First-principles data

2H-chromium diselenide by rVV10 → lowest ω_opt(Γ) (< 0 if imaginary) 33.32 1/cm
Lu2ScCd9 in P-3m1 by PET-MAD-S 1.6 (machine-learned potential) → lowest ω_opt(Γ) (< 0 if imaginary) 41.78 1/cm
β-GaS in P63/mmc by PBE+D3(BJ) → lowest ω_opt(Γ) (< 0 if imaginary) 22.42 1/cm
InGaZnO4 in R3m by PBEsol → lowest ω_opt(Γ) (< 0 if imaginary) 86.48 1/cm
ordered Sn0.1Si0.9 in I-4m2, +0.5% axial strain in the [001] direction by GFN1-xTB (tight binding) → lowest ω_opt(Γ) (< 0 if imaginary) 54.64 1/cm
SrCdZnAs2 in P3m1, +3% isotropic strain within the (0001) plane by PBEsol → lowest ω_opt(Γ) (< 0 if imaginary) 58.63 1/cm
PdCoNi2 in F-43m by EAM (force field) → lowest ω_opt(Γ) (< 0 if imaginary) 187.0 1/cm
alpha-Zr in P63/mmc, +2% uniaxial strain along [11-20] by PET-OMat-S (machine-learned potential) → lowest ω_opt(Γ) (< 0 if imaginary) 55.74 1/cm
Nb2SeS in P-6m2 by PBEsol → lowest ω_opt(Γ) (< 0 if imaginary) 150.4 1/cm
La5ScO9 in P3m1 by SevenNet-l3i5 (machine-learned potential) → lowest ω_opt(Γ) (< 0 if imaginary) -78.12 1/cm
InBiPBr, 2D form, strained +1% along both in-plane axes by MS2 → lowest ω_opt(Γ) (< 0 if imaginary) 59.40 1/cm
ordered Si0.5Sn0.5 in Fm-3m, +0.75% isotropic strain within the (001) plane by PBE → lowest ω_opt(Γ) (< 0 if imaginary) 169.7 1/cm
ordered Ta0.5Nb0.5P in Imm2 by MACE-MPA-0 (machine-learned potential) → lowest ω_opt(Γ) (< 0 if imaginary) 122.4 1/cm
VMoN2 in P-3m1, +3% isotropic strain within the (0001) plane by PBEsol → lowest ω_opt(Γ) (< 0 if imaginary) 219.4 1/cm
ordered Sn0.5Ge0.5O in P4/nmm, +4.5% isotropic strain within the (001) plane by r2SCAN+rVV10 → lowest ω_opt(Γ) (< 0 if imaginary) -170.6 1/cm
BaHfInGe2 in Cmmm by PET-OMAD-S (machine-learned potential) → lowest ω_opt(Γ) (< 0 if imaginary) 29.67 1/cm
HfSSe in C2/m by r2SCAN+rVV10 → lowest ω_opt(Γ) (< 0 if imaginary) 56.60 1/cm
Ba2SrO3 in P-3m1 by PBE → lowest ω_opt(Γ) (< 0 if imaginary) 56.03 1/cm, relative permittivity ε_r (electronic contribution, averaged over directions) 4.150
ferrous sulfide, 2D form by SevenNet-0 (machine-learned potential) → lowest ω_opt(Γ) (< 0 if imaginary) 159.6 1/cm
Pb2ZrTiO6 in P21/c by SevenNet-0+D3(BJ) (machine-learned potential) → lowest ω_opt(Γ) (< 0 if imaginary) -194.8 1/cm
LiInO2 in P4/nmm, +1.5% biaxial strain in the (001) plane by PBE+D3(BJ) → lowest ω_opt(Γ) (< 0 if imaginary) 39.25 1/cm, relative permittivity ε_r (electronic contribution, averaged over directions) 4.613
ordered Si0.5Ge0.5 in Pm, -3% axial strain in the [001] direction by Tersoff (force field) → lowest ω_opt(Γ) (< 0 if imaginary) 111.4 1/cm
TiTa6 in R-3 by PET-OMat-S (machine-learned potential) → lowest ω_opt(Γ) (< 0 if imaginary) 60.74 1/cm
YInAl2N4 in P2/m by SevenNet-l3i5 (machine-learned potential) → lowest ω_opt(Γ) (< 0 if imaginary) 112.0 1/cm